When orthorhombic Na2H(OH) (Pnma) is calculated with PBE, the bulk modulus is 14 GPa.
When double perovskite NiMnSc2O6 is calculated with r²SCAN+U, the bulk modulus is 201 GPa.
We ran r2SCAN on Mg2Ni3O5 (R-3m) and found that its bulk modulus is 196 GPa.
We ran r2SCAN on Ta4W4Mo (P-3m1) and found that its bulk modulus is 261 GPa.
We ran r²SCAN+rVV10 on cubic CsRbSe (F-43m) and found that its bulk modulus is 15 GPa.
When Y2ScB4N (R-3m) is calculated with r2SCAN, the bulk modulus is 176 GPa.
When Heusler GdPd2In is calculated with PBE, the bulk modulus is 98 GPa.
We ran PBE on HfB (C2/m) and found that its bulk modulus is 184 GPa.
When Ra2HfWO6 (I4/mmm) is calculated with r²SCAN+U, the bulk modulus is 172 GPa.
We ran r2SCAN on hexagonal GdCo3B2 (P6/mmm) and found that its bulk modulus is 209 GPa.
We ran r²SCAN+rVV10 on monoclinic Ta3As2O10F (C2) and found that its bulk modulus is 63 GPa.
We ran r²SCAN+rVV10 on cubic ScPtP (F-43m) and found that its bulk modulus is 143 GPa.
When orthorhombic VO2Cl (Ima2) is calculated with r²SCAN+U, the bulk modulus is 56 GPa.
When tetragonal ReAlSi (I4mm) is calculated with r2SCAN, the bulk modulus is 224 GPa.
We ran r2SCAN on orthorhombic CdVO3 (Pnma) and found that its bulk modulus is 94 GPa.
When orthorhombic NdMo2SiC (Cmcm) is calculated with PBE, the bulk modulus is 166 GPa.
When rhombohedral AgTaO3 (R-3c) is calculated with r2SCAN, the bulk modulus is 182 GPa.
We ran r²SCAN+U on orthorhombic Co4Cr16O39 (Pmm2) and found that its bulk modulus is 232 GPa.
We ran r2SCAN on hexagonal Cr3Re2C3 (P-6m2) and found that its bulk modulus is 303 GPa.
We ran r2SCAN on tetragonal LiAu5O8 (P-4m2) and found that its bulk modulus is 145 GPa.
We ran r2SCAN on hexagonal Hf2PbC (P63/mmc) and found that its bulk modulus is 134 GPa.
When orthorhombic DyNiSn (Pnma) is calculated with r2SCAN, the bulk modulus is 99 GPa.
When BaPbTi2O6 (I4mm) is calculated with PBE, the bulk modulus is 59 GPa.
We ran r2SCAN on tetragonal MnBi (P4/mmm) and found that its bulk modulus is 50 GPa.